Crystal, Case, Method, Remark, "EB(Hf 4f7/2) (adsorbate-free surface E_vac = 0, calibrated to one experimental line) [eV]"
monoclinic HfO2(-111) hydroxylated to 2.3 bridged and 2.3 terminal OH groups/nm², "surface Hf atom (bonded to 6 O, and to Cl of the adsorbate; 1.8 Å below the adsorbate-free surface's top heavy atom; one of 2 alike) beside intact adsorbed GaCl3, coverage 0.76 × 10¹⁴ cm⁻²", HSE06 ΔSCF on r2SCAN+rVV10 geometries, "its lab check passed, but had no case like this; its calibration, in a metal, may not carry over; less sure for a transition metal in a compound", 21.41
bare zinc-blende ZnS(110), "Hf atom (bonded to 4 Cl, and to 2 S and Zn of the surface) of intact adsorbed HfCl4, coverage 0.82 × 10¹⁴ cm⁻²", PBEsol ΔSCF on r2SCAN+rVV10 geometries, "its lab check passed, but had no case like this; its calibration, in a metal, may not carry over; less sure, as electrons probably drifted into a level that the hole pulls down; less sure for a transition metal in a compound", 22.33
bare InAs(110) surface, "Hf atom (in Cl3Hf; bonded to 3 Cl, and to As of the surface) of the adsorbed product of the step HfCl4 → HfCl3* + Cl*, coverage 0.64 × 10¹⁴ cm⁻²", PBEsol ΔSCF on r2SCAN+rVV10 geometries, "its lab check passed, but had no case like this; its calibration, in a metal, may not carry over; the product may have lower forms; less sure, as electrons probably drifted into a level that the hole pulls down; less sure for a transition metal in a compound", 21.48